At the GGA-PBE level, TiPbLiH6 (F-43m) ((001) biaxial strain, ε = -1%) shows a density ρ of 4.317 g/cc, a mean NN distance of 1.923 angstrom, a shortest Li–neighbor distance in the first coordination shell of 1.873 angstrom, a longest Li bond length in the first coordination shell of 1.925 angstrom and an ε_zz (z normal to the (001) plane) of 0.674 %. According to GGA-PBE, CuZr (Cm) (+1.5% biaxial strain in the (010) plane) has a cell volume per atom of 17.8 Å³ per atom.